crystal & space group & case & theory & result \\
\hline
Ge3C & P3m1 & (0001)-plane biaxial strain: +1.6% & WC & average DOS within approximately ±0.2 eV of the Fermi level 0.183 states/eV per atom \\
Ge2Ga2Te5 & P-3m1 & at 3 GPa & LDA (VWN) & calculated bandgap energy 0.00 eV \\